Calculated properties

Task: estimate the transition-state theory on PBEsol with r²SCAN+rVV10's prefactor result for a single adsorbed manganese atom on (111)-oriented silver strained 3% in biaxial tension (remark: not checked against measurements; only a scale, as the barrier is under 3 kT).
Answer: hopping rate per path in the easiest direction at 25 °C 2.2e+11 s⁻¹, hopping rate per path in the easiest direction at 100 °C 3.3e+11 s⁻¹, hopping rate per path in the easiest direction at 250 °C 5.3e+11 s⁻¹ and hopping rate per path in the easiest direction at 400 °C 6.8e+11 s⁻¹

Task: estimate the r²SCAN molecular dynamics result for the recoil ejection of TiCl from the surface of initially bare TiN(100), with N replaced by 3 Cl at 1.4 per nm² (collective outward surface-normal recoil of 9.946 eV on TiCl with its co-shared ligands, 4 Ti-N and 3 Cl-Ti substrate bonds, Ti 2.53 Å below the highest atom, 0.71 nm² cell, 0 K, one trajectory, ejecta = kicked atoms and ligands that came along, less those that separated).
Answer: height gained by the departing fragment at t = 12.54 fs 0.58 Å, height gained by the departing fragment at t = 22.66 fs 1.02 Å, height gained by the departing fragment at t = 36.06 fs 1.55 Å, height gained by the departing fragment at t = 51.05 fs 2.07 Å, height gained by the departing fragment at t = 66.98 fs 2.57 Å and height gained by the departing fragment at t = 83.24 fs 3.05 Å

Task: estimate the r2SCAN result for an O atom (bonded to 2 In and 2 Ga; 2.54 Å from the defect) at an O vacancy holding one H (charge -1; as H on metal; the missing O was bonded to 2 In and 2 Ga; nearest metals In at 1.6 Å, In at 2.0 Å, Ga at 2.2 Å, Ga at 3.0 Å and Ga at 3.3 Å) in amorphous In-Ga oxide (In:Ga = 2:1) (remark: such values missed their lab check; a learned potential made the glass; it may ionize in a larger cell; metals trap two of the electrons, and in HSE06 such forms are almost never as stable as charge +1; includes a lasting rearrangement of the glass).
Answer: ¹⁷O NMR quadrupolar coupling parameter C_Q 1.17 MHz and EFG asymmetry parameter η 0.24

Q: What does r²SCAN+rVV10 give for a single Zn adatom at an A step (with a square microfacet) of Cu(111) (remark: this method missed its lab check on barriers)?
A: The E_d on the upper terrace (hop mechanism) is 0.056 eV, the hopping activation energy along the base of the step is 0.280 eV, the energy barrier for an adatom at the upper step edge to hop down to the lower terrace is 0.298 eV, the ESB for a descending hop (descent transition state relative to terrace transition state) is 0.236 eV, the E_ex for descent of the step (from the upper edge) is 0.386 eV and the ESB for descent by exchange (descent transition state relative to terrace transition state) is 0.324 eV.

Q: What does r²SCAN+rVV10 on r²SCAN geometries give for cleavage through a sheet of W on Co sites in the (111) plane of CoSi2 [Fm-3m] (fluorite-type structure, 2.05 W per nm² or 1 per 4 primitive cells of the plane, neutral cell, cut between atomic planes 1.53 Å apart, with Si outermost on both sides) (remark: not checked against measurements)?
A: The change in rigid work of separation per W atom relative to the pure crystal is -0.32 eV, the maximum traction under rigid separation (estimated at the r2SCAN peak-traction opening) is 30.4 GPa and the estimated change in peak cohesive stress (σ_max − σ_max,pure)/σ_max,pure at the r2SCAN peak-traction opening is -4.5 %.

Q: What does HSE06 give for Ca on Hf's site next to Ta on Hf's site in monoclinic HfO2 [P21/c] (charge 0, spin 1/2, about C1 symmetry, nucleus: Hf with 7 O at 1.97 to 2.38 Å, 2.11 Å from the atom with the most spin) (remark: this charge is never the stable one; the isotropic part lacks core polarization)?
A: The isotropic hyperfine coupling constant of ¹⁷⁷Hf is -24.2 MHz and the axial part (A∥ − A_iso)/2 of the ¹⁷⁷Hf hyperfine tensor is 1.61 MHz.

Task: estimate the HSE06 result for the O–Hf complex (O_{i}–Hf_{Ga}) in beta-Ga2O3 [C2/m, No. 12] (charge 0, spin 1/2, on the Ga site with 6 O at a mean 2.00 Å, about C1 symmetry, nucleus: Ga with 6 O at 1.86 to 2.19 Å, 3.34 Å from the atom with the most spin) (remark: this charge is never the stable one; the isotropic part lacks core polarization).
Answer: smallest-magnitude principal value of the ⁶⁹Ga hyperfine tensor -28.7 MHz, intermediate-magnitude principal value of the ⁶⁹Ga hyperfine tensor -31.3 MHz and principal value of A(⁶⁹Ga) with the greatest magnitude -31.5 MHz

Task: estimate the rev-vdW-DF2 result for the band of the bend of IrH bonded to 9 Ir (the higher in wavenumber of 2 such; one mode per cell) at the reacting site after the step Pt(MeCp)Me3 → C9H15Pt* + H* (Pt(MeCp)Me3 dissociates at a C-H bond of the ring's methyl) on Ir(111) with 0.25 ML of O in fcc hollows, (2×2) (1.0 nm² supercell) (remark: not checked against measurements; the product may have lower forms).
Answer: IR intensity per cell with the field normal to the surface 0.0 km/mol

Q: What does r²SCAN+rVV10 give for H2O2 on the unhydroxylated, clean rutile SnO2(110) slab (molecular adsorbate, areal density 0.78 nm⁻²) (remark: depends on the slab's thickness; at best metastable, as a reacted form is lower in r2SCAN+rVV10)?
A: The adsorption energy (negative if bound) is -1.66 eV.

Task: estimate the transition-state theory with Eckart tunneling on r²SCAN-D4//ωB97X-D3(BJ) result for the gas-phase protolysis Cu(dmap)2 + CH3CH(CH3)OH → Cu(CH3CH(CH3)O)(dmap) + Hdmap (Hdmap: 1-dimethylamino-2-propanol, dmap: 1-dimethylamino-2-propoxide) (remark: the same calculation in ωB97M-V missed its lab check on rates; in ωB97M-V at 300 °C it's limited by the products' separation, so only an upper bound; overstated, as the saddle lies below the reactants).
Answer: log10 rate constant (cm3 molecule-1 s-1, 100 °C, high-P limit) -19.7, log10 rate constant (cm3 molecule-1 s-1, 200 °C, high-P limit) -17.2, log10 rate constant (cm3 molecule-1 s-1, 300 °C, high-P limit) -15.8 and log10 rate constant (cm3 molecule-1 s-1, 400 °C, high-P limit) -15.5

Task: estimate the transition-state theory on r²SCAN+rVV10 with PBEsol's prefactor result for a single Au atom adsorbed on Rh(111) (remark: this method missed its lab check on barriers; the slab's magnetism may be an artefact).
Answer: hopping rate per path in the easiest direction at 25 °C 7.2e+09 s⁻¹ and hopping rate per path in the easiest direction at 100 °C 2e+10 s⁻¹

Q: What does LAK on r²SCAN geometries give for a Zn atom (bonded to 4 O; to 5 O without the defect; 3.03 Å from the defect) at interstitial H (charge +1; as a hydroxyl; nearest metals Zn at 2.2 Å, Zn at 2.4 Å, Zn at 2.5 Å, Zn at 2.6 Å and Zn at 3.0 Å) in a-In-Zn-O (cation ratio In:Zn = 1:5) (remark: such values missed their lab check; a learned potential made the glass; includes a lasting rearrangement of the glass)?
A: The electric quadrupole interaction constant C_Q(⁶⁷Zn) is 22.3 MHz.

Task: estimate the rev-vdW-DF2 result for the reaction AlCl* → Al* + Cl* on Al/Rh-terminated RhAl(110) precovered with 8.9 O per nm² (1.01 nm² surface supercell) (remark: this method missed its lab check on clean surfaces' barriers; the surface itself rearranges; the saddle has no imaginary mode on a rigid slab; the layer rearranges into a higher form than its reference, and a lower one may exist; may include a further rebuilding of the surface).
Answer: E_TS − E(separately adsorbed products) 0.93 eV

Q: What does r²SCAN-D4//ωB97X-D3(BJ) give for the gas-phase adduct of Zr(NH2)2F2 with NH3 preceding protonolysis to Zr(NH2)3F and HF (multiplicity = 1) (remark: not checked against measurements)?
A: The enthalpy relative to the separated reactants at 298 K is -71.5 kJ mol⁻¹.

Q: What does r2SCAN give for the 13 O atoms (those within 4 Å of the defect) at an O vacancy (charge +2; the missing O was bonded to 1 In and 2 Ga; nearest metals Ga at 1.9 Å, Ga at 2.1 Å, In at 2.1 Å, In at 3.3 Å and Ga at 3.5 Å) in amorphous indium gallium zinc oxide with an atomic ratio of In:Ga:Zn = 3:2:1 (remark: not checked against measurements; a learned potential made the glass; includes a lasting rearrangement of the glass; without the cell's charged background, about 0.2 eV higher per unit of positive charge)?
A: The mean O 1s binding energy shift in the initial-state approximation, relative to the same atoms without the defect is 0.45 eV.

Task: estimate the optB86b-vdW result for WSe2 multilayer (5 layers, AbA/BcB/CbC/AcA/CaC stacking, bottom to top) (registry given bottom first, anions in caps) (remark: not checked against measurements; sensitive to the choice of valence shells).
Answer: interlayer binding energy E_b per interface 25.13 meV/Å²